compound	method	barrier height for holes going from the film to the substrate [eV]	barrier height for electrons going from the substrate to the film [eV]
hexagonal boron nitride (0001)/cubic zinc selenide (110) heterointerface	r2SCAN+rVV10 with HSE06 band edges	-0.870	2.31